DFT results

Within HSE06 with spin-orbit coupling, CaCdSb2 (Pnma) is found to have a HSE06 energy gap without minus with spin-orbit interaction of 0.00 eV.
K3La(PO4)2 (P21/m) was studied in HSE06, where its computed E$_{gap}$ equals 6.90 eV.
Within r2SCAN, Al$_{2}$Co (311) (Fd$\bar{3}$m) (ISPIN = 1) is found to have a surface energy of 1.99 J/m^2.
Ni$_{6}$NbSc (P6$_{3}$/mmc) was studied in MS2, where its net magnetic moment μ equals 0.00 μB per atom.